crystal & case & functional & remark & per-cell infrared absorption intensity for light polarized normal to the surface [km/mol] \\
\hline
clean Si(111)-2×2 with adatoms & band of the symmetric B-H stretch of BH3 bonded to Si (one mode per cell) at the reacting site after the step B2H6(g) → BH3* + BH3(g) (at an adatom and the nearest rest atom (bare Si and bare Si)), 1.5 nm² cell & r2SCAN+rVV10 & not checked against measurements; this method's intensities are noisy on Si and Ge, and weak ones by twofold or more; the product may have lower forms & 17 \\